Q: What does ωB97X-D3(BJ) give for gaseous RhCp(vtms)(CO)⁻ (doublet, anion of: carbonyl(cyclopentadienyl)(vinyltrimethylsilane)rhodium)?
A: The shortest Rh-C distance (center to ligand) is 1.889 Å, the longest Rh-C distance (center to ligand) is 2.570 Å, the C-Rh-Cp angle is 131 degrees, the C-Rh-vtms angle is 89 degrees and the Cp-Rh-vtms angle is 139 degrees.